Simulation summary

formula  symmetry  system  theory  ⟨d(Al–N)⟩ over 3 N neighbors of the defect Al [Å]  total spin magnetic moment [Bohr magnetons]
beta-Si3N4  P63/m  Al on Si's site next to a vacancy of N, charge -1, Cs symmetry  r²SCAN  1.882  1